First-principles data

compound; system; method; remark; water coverage [H2O per nm²]
surface of polar Pca21 Hf0.5Zr0.5O2 cut parallel to the (001) plane; polar axis c, with water at a chemical potential of -1.0 eV from a free molecule's energy at 0 K, lowest termination found, mean of both sides, with H⁺ taken off on the polarization's positive face and H⁺ added on its negative one; r²SCAN+rVV10; not checked against measurements; 7.6
(100) surface of antipolar orthorhombic (Pbca) HfO2; long axis a, with water at a chemical potential of -1.0 eV from a free molecule's energy at 0 K, lowest termination found; r²SCAN+rVV10; not checked against measurements; 7.6
surface with Miller indices (011) of ZrO2 in its monoclinic P21/c structure; with water at a chemical potential of -1.0 eV from a free molecule's energy at 0 K, lowest termination found; r²SCAN+rVV10; not checked against measurements; 7.9
the (0001) surface of α (corundum, R-3c) Al2O3; with water at a chemical potential of -1.5 eV from a free molecule's energy at 0 K, lowest termination found; r²SCAN+rVV10; not checked against measurements; 5.1
(110) surface of anatase (I41/amd) TiO2; with water at a chemical potential of -1.0 eV from a free molecule's energy at 0 K, lowest termination found; r²SCAN+rVV10; not checked against measurements; 3.9